Simulation summary

With PBEsol, we obtain for a 2D slab of NbS2 a work function of 6.12 eV.
Calculations on a sheet of GeSe2 with PBE+SOC yield a work function of 5.48 eV.
Calculations on a 2D slab of ordered NiSe0.5Te0.5 (-1.2% uniaxial strain along a shortest lattice vector) with PBE (remark: doubtful) yield a work function of 4.91 eV.
With revPBE, we obtain for a sheet of HfZrSn2Se8 a work function of 5.58 eV.